Within r2SCAN, triclinic CsBaSi₂NH₆F₂₂ in P1 is found to have a magnetic moment per atom of 0.0 μB per atom. Within r2SCAN, alpha-FeSi₂ (remark: the magnetic order is undecided) is found to have a magnetic moment per atom of 0.0 μB per atom. triclinic K₂Nb₃VO₁₁ in P1 was studied in r2SCAN, where its magnetic moment per atom equals 0.0 μB per atom. Within r²SCAN+rVV10, Hg2PoTe in Pbam is found to have a magnetic moment per atom of 0.0 μB per atom.